DFT results

Q: What does r²SCAN give for Na$_{3}$Cr$_{2}$P$_{3}$S$_{12}$ in P2$_{1}$/c?
A: The E$_{form}$ is -0.82 eV per atom.

Task: estimate the r²SCAN+U result for Fe$_{7}$(AsO$_{4}$)$_{6}$ in P$\bar{1}$.
Answer: average QTAIM atomic volume of Fe 9.1 Å³, average QTAIM atomic volume of As 7.6 Å³ and average QTAIM atomic volume of O 14.2 Å³

Q: What does r²SCAN+rVV10 give for Na$_{5}$InCl$_{8}$ (sodium indium chloride) in Cmmm?
A: The splitting of the top two valence bands is 0.04 eV.

Q: What does r²SCAN give for KYbSiS$_{4}$ in P2$_{1}$?
A: The mean net atomic charge of K from Bader analysis is 0.86 e, the mean net atomic charge of Yb from Bader analysis is 1.88 e, the mean net atomic charge of Si from Bader analysis is 2.72 e and the mean net atomic charge of S from Bader analysis is -1.36 e.

Q: What does r²SCAN give for ε-Cu$_{15}$Si$_{4}$?
A: The lightness in the CIE L*a*b* color space is 79, the redness (a*) is 1, the b* value is 0.00 and the chroma C* is 1.

Task: estimate the r²SCAN result for the Ti-Ni-Ga compound Ti$_{4}$Ni$_{3}$Ga in R$\bar{3}$m (remark: metallic, and in good metals electrons carry most of the heat).
Answer: bulk modulus divided by modulus of rigidity 4.34, compressional wave velocity 5.57 km/s, sound velocity v$_{T}$ (shear mode) 2.34 km/s, average speed of sound 2.65 km/s, Debye characteristic temperature 327 K and κ$_{L}$,min 0.98 W/m-K

Q: What does r²SCAN give for the Y-Ag-In compound YAg$_{2}$In in P6$_{3}$/mmc?
A: The zz component of the Y electric-field-gradient tensor in its principal axis system is -1.46 ×10²¹ V/m², the asymmetry parameter of the electric field gradient at Y is 0.00, the zz component of the Ag electric-field-gradient tensor in its principal axis system is -1.33 ×10²¹ V/m², the asymmetry parameter of the electric field gradient at Ag is 0.00, the zz component of the In electric-field-gradient tensor in its principal axis system is 14.8 ×10²¹ V/m² and the asymmetry parameter of the electric field gradient at In is 0.00.

Task: estimate the HSE result for Sr$_{2}$EuOsO$_{6}$ (strontium europium osmium oxide) in P2$_{1}$/c.
Answer: computed direct band gap 2.10 eV

Q: What does r²SCAN give for TcOF$_{2}$ in Pnna?
A: The E$_{form}$ is -2.06 eV per atom.

Q: What does r²SCAN+rVV10 give for RbTlPSe$_{4}$ in P2$_{1}$/m?
A: The V/N is 29.8 Å³/atom.

Q: What does r²SCAN+rVV10 give for NaLi$_{2}$IBr$_{2}$ in Cmc2$_{1}$?
A: The m$_{e}$* is 0.38 m₀.

Task: estimate the r²SCAN result for AgSnAsS4 in Imma.
Answer: m$_{e}$*[100] 0.29 m₀, electron m* (∥ b) 0.35 m₀ and electron effective mass along [001] 0.41 m₀

Task: estimate the r²SCAN result for the Pd-Pt-Cu compound Pd$_{7}$Pt$_{4}$Cu in P$\bar{3}$m1.
Answer: Pd 4d PDOS per atom integrated over occupied states 9.3, barycentre of the filled part of the Pd 4d band referenced to the Fermi energy -2.64 eV, Pt 5d PDOS per atom integrated over occupied states 8.9, barycentre of the filled part of the Pt 5d band referenced to the Fermi energy -3.24 eV, Cu 3d PDOS per atom integrated over occupied states 9.8 and barycentre of the filled part of the Cu 3d band referenced to the Fermi energy -2.16 eV

Q: What does r²SCAN give for Ba$_{2}$H$_{2}$BrCl in P4mm?
A: The in-plane (ab) hole effective mass is 4.9 m₀ and the m$_{h}$* along c is 0.60 m₀.

Q: What does r²SCAN give for RbBePO$_{4}$ in Pna2$_{1}$?
A: The zz component of the Rb electric-field-gradient tensor in its principal axis system is 4.29 ×10²¹ V/m², the asymmetry parameter of the electric field gradient at Rb is 0.61, the Rb quadrupolar coupling constant C$_{Q}$ (absolute value) is 13.9 MHz, the highest Rb NQR frequency is 7.34 MHz, the zz component of the Be electric-field-gradient tensor in its principal axis system is 0.082 ×10²¹ V/m² and the asymmetry parameter of the electric field gradient at Be is 0.78.

Task: estimate the r²SCAN result for RbAgTiF6 in P312.
Answer: zz component of the Ti electric-field-gradient tensor in its principal axis system 0.51 ×10²¹ V/m², asymmetry parameter of the electric field gradient at Ti 0.00, Ti quadrupolar coupling constant C$_{Q}$ (absolute value) 3.04 MHz, highest Ti NQR frequency 0.651 MHz, zz component of the F electric-field-gradient tensor in its principal axis system 4.28 ×10²¹ V/m² and asymmetry parameter of the electric field gradient at F 0.51

Q: What does r²SCAN give for Sc5Mg2Pd2Ag in P4/mbm?
A: The Drude plasma energy ħΩ_p is 2.75 eV, the root mean square (RMS) electron velocity on the Fermi surface is 3.23 ×10⁵ m/s, the product of resistivity and mean free path is 23.4 ×10⁻¹⁶ Ω m², the lowest Drude plasma frequency is 2.28 eV, the maximum plasma frequency is 3.51 eV and the ρ × λ (best axis) is 17.8 ×10⁻¹⁶ Ω m².

Task: estimate the r²SCAN+U result for Ce3BiO4Cl4 in Pmm2.
Answer: ΔE to next VB (same spin) 0.00 eV and E$_{VBM}$ − E$_{VBM}$(opposite spin) 2.39 eV

Task: estimate the HSE result for MnP$_{2}$O$_{8}$ in C2/c.
Answer: computed direct band gap 3.37 eV

Task: estimate the r²SCAN result for Sc$_{4}$SnSe$_{3}$ (scandium tin selenide) in I4/mmm.
Answer: imaginary dielectric function ε$_{2}$ (interband only) at 3 eV 8.5 and imaginary dielectric function ε$_{2}$ (interband only) at 5 eV 7.5

Task: estimate the r²SCAN result for the Y-Ru-Sn compound Y$_{2}$Ru$_{2}$Sn in Immm.
Answer: imaginary dielectric function ε$_{2}$ (interband only) at 0.5 eV 58, imaginary dielectric function ε$_{2}$ (interband only) at 0.75 eV 33, imaginary dielectric function ε$_{2}$ (interband only) at 1 eV 23, imaginary dielectric function ε$_{2}$ (interband only) at 1.25 eV 28, imaginary dielectric function ε$_{2}$ (interband only) at 1.5 eV 29 and imaginary dielectric function ε$_{2}$ (interband only) at 2 eV 18

Q: What does r²SCAN give for the Ir-Ga compound Ir$_{2}$Ga$_{5}$ in C2/c?
A: The E$_{form}$ is -0.43 eV per atom.

Q: What does r²SCAN give for the Hf-Ti-Mn compound HfTiMn$_{2}$ in P4/mmm?
A: The unscreened Drude ħω_p is 5.89 eV, the lowest unscreened intraband plasma energy over electric-field directions is 5.83 eV, the lowest volume plasmon energy E$_{p}$ is 17.10 eV, the solar energy absorption of an opaque layer is 42 %, the luminous transmittance of a 10 nm thick film is 40 % and the width of the photon-energy range with hyperbolic dispersion is 0.00 eV.

Q: What does r²SCAN give for the La-Pd-Au compound La$_{3}$Pd$_{3}$Au in C2/m?
A: The ρλ figure of merit along the worst transport axis is 19.6 ×10⁻¹⁶ Ω m².

Q: What does r²SCAN+rVV10 give for the Ca-Ru compound Ca$_{4}$Ru in Ibam?
A: The V/N is 33.6 Å³/atom.

Q: What does r²SCAN give for CeThN$_{2}$Te in I4mm?
A: The in-plane (ab) hole effective mass is 0.43 m₀ and the m$_{h}$* along c is 1.2 m₀.

Task: estimate the r²SCAN shifted to the HSE06 gap+SOC result for AgBi$_{2}$CuSe$_{4}$ (silver bismuth copper selenide) in Pmn2$_{1}$.
Answer: computed absorption onset relative to the band gap 0.21 eV, photon energy hν at the 10 per micron onset of direct absorption 1.12 eV, α at 589 nm (direct transitions only) 30 per μm and η$_{max}$ of an ideal 0.5 μm thick solar cell (direct transitions only) 21.7 %

Task: estimate the r²SCAN+U result for RbNiPO4 in R-3.
Answer: formation energy relative to the convex hull 0.0 meV/atom and mass density 3.97 g/cm³

Task: estimate the r²SCAN result for LaPd5Ag2 in I4/mmm.
Answer: NN Pd–Ag separation 2.80 Å, NN La–Pd separation 2.93 Å and minimum Pd–Pd interatomic distance 2.93 Å

Q: What does r²SCAN give for the Mg-Ir-Zn compound Mg$_{6}$IrZn in I4/mmm?
A: The Ir 5d PDOS at E$_{F}$ (states/eV/Ir atom) is 0.33 and the Zn 3d PDOS at E$_{F}$ (states/eV/Zn atom) is 0.004.

Q: What does r²SCAN give for Cs$_{3}$Rb$_{2}$UO$_{6}$ (cesium rubidium uranium oxide) in C2/m?
A: The net magnetic moment μ is 0.08 Bohr magnetons per atom.

Q: What does r²SCAN+rVV10 give for TeSe$_{2}$ in R$\bar{3}$m (remark: elastically unstable)?
A: The mass density is 5.17 g/cm³.